DFT results

crystal & system & theory & remark & E(TS) w.r.t. isolated passivated site (q = 0) + gas-phase H2O [eV] \\
\hline
Si3≡Si• dangling bond near the HfO2/Si(001) interface & 0.7 Å into the Si from interface 2, the lower (001) face of Si against HfO2, total charge 0, reaction: Si-H + H2O → Si-OH + H2 & r²SCAN & one path at one site in one model; an end point may not be fully relaxed; more than one step, with one saddle converged; not checked against measurements & 0.02 \\